Calculated properties

HSE06 hybrid DFT gives hexagonal Ru$_6$MoCr (#187) a mean atomic volume of 13.3 Å^3/atom.

GGA-PBEsol predicts that orthorhombic Sn$_3$Ti$_3$ZrHf$_2$ (#38) has a mean atomic volume of 20.0 Å^3/atom.

HSE06 hybrid DFT gives the (10-10) surface of In2AlAs3 (P63mc) (10.9 Å film) a mean nearest-neighbour (NN) spacing of 2.533 Å, a slab thickness between the outermost nuclei of 9.332 Å and a minimum distance between any two atoms of 2.364 Å.

HSE06 hybrid DFT gives substitutional Zn on the Cu site (ZnCu) in cubic CuAg$_7$ (#225) (sublattice concentration 1/4) a density of states N(E) averaged over approximately E$_F$ ± 0.4 eV of 0.231 states/eV per atom.